Crystal	Space group	Theory	Resistivity times mean free path along worst axis [×10⁻¹⁶ Ω m²]
AuC₂Mn₄Si	P6̄m2	DFT-r2SCAN	52.2